* cubic Y₂O₃, Cu_Y center, charge -1, spin 1/2, on the Y site with 6 O at a mean 2.28 Å, about C1 symmetry, nucleus: Y with 6 O at 2.24 to 2.32 Å, 3.29 Å from the atom with the most spin: HSE06 (remark: hardly checked against measurements for such a metal; the isotropic part lacks core polarization) isotropic ⁸⁹Y hyperfine coupling a 1.18 MHz, axial ⁸⁹Y hyperfine coupling b (A∥ = a + 2b) -0.13 MHz